## copper(II) telluride (110) (Fm-3m), 9.5 Å film
PET-MAD-S 1.6 (machine-learned potential) results
γ_surf: 0.47 J/m^2

## CsTlClBr (P4mm), Cd substituting for Tl, 1 in 8
DFT-LDA results
remark: doubtful
energy of substitution: 1.40 eV

## ScInSi2O7 (C2)
SevenNet-0 (machine-learned potential) results
VRH shear modulus G: 60.99 GPa
Hill Young's modulus E_H: 161.2 GPa

## CdHgZnTe₃ (100) (Imm2), 6.7 Å film
DFT (PBEsol) results
ionisation energy: 5.06 eV

## 2H-tungsten disulphide (P6₃/mmc)
SevenNet-0 (machine-learned potential) results
remark: doubtful: it includes the strain energy of another functional's geometry
E_form: -0.87 eV/atom
experiment: formation enthalpy = -259.4 kJ/mol, or -0.8962 eV/atom (hexagonal, 298 K)

## TiTaAl₄ (Amm2), substitutional Sc impurity at the Ta site (Sc(Ta)), 1 in 6
PET-MAD-S 1.6 (machine-learned potential) results
energy of substitution: -0.44 eV

## SrMn2As2 (P-3m1), (11-20) surface, 5.9 Å film
DFT (PBEsol) results
remark: not the ground state
mean density of states in a window of roughly ±0.2 eV centred on E_F: 0.596 states/eV per atom
spin polarization P close to the Fermi level: 26.41 %
highest spin magnetic moment among all atomic sites: 2.696 μ_B

## ZnCdSe₂ (R3m), neutral Cd-site vacancy (V(Cd)), 28-atom cell, from the pure elements
PET-OMat-S (machine-learned potential) results
formation enthalpy: 3.00 eV